{"compound": "gas-phase dissociative electron attachment e⁻ + Hf(OMe)4(thf) → Hf(OMe)4⁻ + THF", "system": "thf: tetrahydrofuran", "method": "ωB97M-V//ωB97X-D3(BJ)", "remark": "not checked against measurements", "thermochemical threshold energy at 0 K [eV]": 1.37}
{"compound": "the gas-phase dissociative ionization e⁻ + Pt(MeCp)HMe2 → Pt(MeCp)Me2 + H⁺ + 2 e⁻", "method": "ωB97M-V//ωB97X-D3(BJ)", "remark": "not checked against measurements", "thermochemical threshold energy at 0 K [eV]": 16.30}
{"compound": "the gas-phase dissociative electron attachment e⁻ + Cu(nacnac)(CNMe) → Cu(CNMe) + nacnac⁻", "system": "CNMe: methyl isocyanide, nacnac: N,N'-dimethyl-2,4-pentanediiminato", "method": "r²SCAN-D4//ωB97X-D3(BJ)", "remark": "not checked against measurements", "thermochemical threshold energy at 0 K [eV]": 2.74}
{"compound": "gas-phase dissociative ionization e⁻ + PH(NMe2) → PH + NMe2⁺ (rearranged) + 2 e⁻", "method": "CCSD(T)//ωB97X-D3(BJ)", "remark": "not checked against measurements", "thermochemical threshold energy at 0 K [eV]": 8.64}
{"compound": "gas-phase ion-pair formation e⁻ + Te(tBu)Cl → Te(tBu)⁺ + Cl⁻ + e⁻", "method": "ωB97M-V//ωB97X-D3(BJ)", "remark": "not checked against measurements", "thermochemical threshold energy at 0 K [eV]": 7.12}
{"compound": "the gas-phase dissociative ionization e⁻ + LaH(NEtMe)2 → La(NEtMe)2⁺ (rearranged) + H + 2 e⁻", "method": "ωB97M-V//ωB97X-D3(BJ)", "remark": "not checked against measurements", "thermochemical threshold energy at 0 K [eV]": 7.41}
{"compound": "gas-phase ion-pair formation e⁻ + ZnCl2(NHMe2) → ZnCl2⁻ + HNMe2⁺ + e⁻", "method": "CCSD(T)//ωB97X-D3(BJ)", "remark": "not checked against measurements", "thermochemical threshold energy at 0 K [eV]": 8.44}
{"compound": "the gas-phase dissociative electron attachment e⁻ + GeCl3(hfac) → GeCl3⁻ + hfac", "system": "hfac: hexafluoroacetylacetonato", "method": "B2GP-PLYP-D3(BJ)//ωB97X-D3(BJ)", "remark": "not checked against measurements", "thermochemical threshold energy at 0 K [eV]": -0.62}
{"compound": "gas-phase dissociative electron attachment e⁻ + ScCl3(PMe3) → ScCl2(PMe3)⁻ + Cl", "method": "B2GP-PLYP-D3(BJ)//ωB97X-D3(BJ)", "remark": "not checked against measurements", "thermochemical threshold energy at 0 K [eV]": 5.13}
{"compound": "gas-phase dissociative electron attachment e⁻ + TiCl3(Me-amd) → TiCl2(Me-amd) + Cl⁻", "system": "Me-amd: N,N'-dimethylacetamidinato", "method": "PBE0-D3(BJ)//ωB97X-D3(BJ)", "remark": "not checked against measurements", "thermochemical threshold energy at 0 K [eV]": -0.20}
{"compound": "gas-phase dipolar dissociation e⁻ + Fe(CO)₄(PF₃) → Fe(CO)₃(PF₃)⁻ + CO⁺ + e⁻", "method": "r²SCAN-D4//ωB97X-D3(BJ)", "remark": "not checked against measurements; the double hybrid and the other functionals disagree", "thermochemical threshold energy at 0 K [eV]": 13.02}
{"compound": "gas-phase ion-pair formation e⁻ + TeCl(NHtBu) → Te(NHtBu)⁺ + Cl⁻ + e⁻", "method": "PBE0-D3(BJ)//ωB97X-D3(BJ)", "remark": "not checked against measurements; a ground state's spin is unsure", "thermochemical threshold energy at 0 K [eV]": 6.72}